[revPBE0] monoclinic SrTiP2O8 in C2/c, phosphorus-site arsenic (AsP), 1 in 8 (remark: doubtful: the cell isn't fully relaxed): theoretical largest eigenvalue gap in the neighborhood of the Fermi level = 5.327 eV, theoretical E_LUMO − E_HOMO = 5.327 eV; vs observed: undoped SrTiP2O8 (phase not stated): optical gap = 3.6 eV (UV absorption edge, UV-Vis absorption)
[r2SCAN+SOC] delafossite AgInO2 in R-3m: theoretical largest eigenvalue gap in the neighborhood of the Fermi level = 0.719 eV, theoretical E_LUMO − E_HOMO = 0.719 eV; vs observed: band gap = 1.92 eV (α, delafossite)
[B3LYP] Cd3Hg4ZnS8 in Pm, neutral S vacancy (site 3 of 8), 32-atom cell: theoretical largest eigenvalue gap in the neighborhood of the Fermi level = 1.994 eV, theoretical E_LUMO − E_HOMO = 1.994 eV
[HSE06] InAl5P6 in C222: theoretical largest eigenvalue gap in the neighborhood of the Fermi level = 2.328 eV, theoretical E_LUMO − E_HOMO = 2.328 eV
[HSE06] orthorhombic Ag2O3 in Fdd2, silver-site selenium (SeAg), 12.5% Se: theoretical largest eigenvalue gap in the neighborhood of the Fermi level = 0.772 eV, theoretical E_LUMO − E_HOMO = 0.000 eV
[HSE06] orthorhombic SrCa2ZnO4 in Cmcm, zinc-site mercury (HgZn), 1 in 4: theoretical largest eigenvalue gap in the neighborhood of the Fermi level = 3.631 eV, theoretical E_LUMO − E_HOMO = 3.631 eV
[HSE06+D3(BJ)] HfTiSnS6 in R3, Bi substituting for Hf, 1 in 4: theoretical largest eigenvalue gap in the neighborhood of the Fermi level = 0.822 eV, theoretical E_LUMO − E_HOMO = 0.000 eV
[HSE06] rhombohedral Ca2LaBiO6 in R-3: theoretical largest eigenvalue gap in the neighborhood of the Fermi level = 4.060 eV, theoretical E_LUMO − E_HOMO = 4.060 eV